Task: estimate the DFT-r2SCAN result for Au3Pd4Y2 (#12).
Answer: mean interband ε2 from 800 to 2500 nm 33

Q: What does DFT-r2SCAN give for RuTaAs (#62)?
A: The mean interband ε2 from 800 to 2500 nm is 34.

Task: estimate the DFT-r2SCAN result for SnSc4N2S (#187).
Answer: mean interband ε2 from 800 to 2500 nm 22

Q: What does DFT-r2SCAN give for NiY2Te (#63)?
A: The mean interband ε2 from 800 to 2500 nm is 16.